DFT results

According to derived from displacements and Berry phases for the dielectric response (r²SCAN), Ca3Mo2O7 (Cmc21) has an average frequency of the IR-active modes of 286 cm^-1. According to derived from displacements and Berry phases for the dielectric response (r²SCAN+U), tetragonal MoGaO4 (I41md) has an average frequency of the IR-active modes of 237 cm^-1. According to derived from displacements and Berry phases for the dielectric response (r²SCAN+U), triclinic V2NbO6 (P1) has an average frequency of the IR-active modes of 329 cm^-1. At the derived from displacements and Berry phases for the dielectric response (r²SCAN) level, hexagonal GdInO3 (gadolinium indate) (P63cm) shows an average frequency of the IR-active modes of 260 cm^-1. According to derived from displacements and Berry phases for the dielectric response (r²SCAN), orthorhombic Lu2EuO4 (Pnma) has an average frequency of the IR-active modes of 188 cm^-1. According to derived from displacements and Berry phases for the dielectric response (r²SCAN+U), CrZrSbO6 (P42nm) has an average frequency of the IR-active modes of 245 cm^-1. According to derived from displacements and Berry phases for the dielectric response (r²SCAN+U), tetragonal NiTa2O6 (nickel tantalate) (P42/mnm) has an average frequency of the IR-active modes of 256 cm^-1. According to derived from displacements and Berry phases for the dielectric response (r²SCAN+U), rhombohedral Ni2CdTeO6 (R3) has an average frequency of the IR-active modes of 233 cm^-1. At the derived from displacements and Berry phases for the dielectric response (r²SCAN+U) level, monoclinic Mo3GdBaKO12 (Cc) shows an average frequency of the IR-active modes of 130 cm^-1. At the derived from displacements and Berry phases for the dielectric response (r²SCAN) level, tetragonal PbNi2V2O8 (lead nickel vanadate) (I41cd) shows an average frequency of the IR-active modes of 99 cm^-1. According to derived from displacements and Berry phases for the dielectric response (r²SCAN+U), trigonal VMnLiF6 (P321) has an average frequency of the IR-active modes of 214 cm^-1. According to derived from displacements and Berry phases for the dielectric response (r²SCAN), Gd2TiO5 (Pnma) has an average frequency of the IR-active modes of 245 cm^-1. At the derived from displacements and Berry phases for the dielectric response (r²SCAN+rVV10) level, tetragonal MnMg4Te5 (I-4) shows an average frequency of the IR-active modes of 229 cm^-1. At the derived from displacements and Berry phases for the dielectric response (r²SCAN+U) level, monoclinic MnNiAg2O4 (P2/m) shows an average frequency of the IR-active modes of 272 cm^-1. According to derived from displacements and Berry phases for the dielectric response (r²SCAN+U), triclinic Fe11O12 (P-1) has an average frequency of the IR-active modes of 259 cm^-1. According to derived from displacements and Berry phases for the dielectric response (r²SCAN+U), orthorhombic FeLa3O6 (Cmc21) has an average frequency of the IR-active modes of 198 cm^-1. According to derived from displacements and Berry phases for the dielectric response (r²SCAN+U), CaIrO3-type iron sesquioxide has an average frequency of the IR-active modes of 179 cm^-1. At the derived from displacements and Berry phases for the dielectric response (r²SCAN) level, orthorhombic Co2Ge3O8 (Pmn21) shows an average frequency of the IR-active modes of 334 cm^-1. According to derived from displacements and Berry phases for the dielectric response (r²SCAN+U), trigonal K2Fe2O7B2 (P321) has an average frequency of the IR-active modes of 82 cm^-1. According to derived from displacements and Berry phases for the dielectric response (r²SCAN+U), Ba3Fe3SbSi2O14 (P321) has an average frequency of the IR-active modes of 108 cm^-1. At the derived from displacements and Berry phases for the dielectric response (r²SCAN+U) level, trigonal GdTiTaO6 (gadolinium titanium tantalate) (P312) shows an average frequency of the IR-active modes of 189 cm^-1. According to derived from displacements and Berry phases for the dielectric response (r²SCAN+U), rhombohedral TaFeMn2O6 (R3) has an average frequency of the IR-active modes of 238 cm^-1. At the derived from displacements and Berry phases for the dielectric response (r²SCAN+U) level, tetragonal SnCrSbO6 (P42nm) shows an average frequency of the IR-active modes of 348 cm^-1. According to derived from displacements and Berry phases for the dielectric response (r²SCAN+U), monoclinic vanadium trioxide has an average frequency of the IR-active modes of 415 cm^-1. At the derived from displacements and Berry phases for the dielectric response (r²SCAN+U) level, monoclinic SnFeLaSrO6 (P21) shows an average frequency of the IR-active modes of 182 cm^-1. According to derived from displacements and Berry phases for the dielectric response (r²SCAN+U), orthorhombic Ti2GdNaO6 (Pmc21) has an average frequency of the IR-active modes of 182 cm^-1.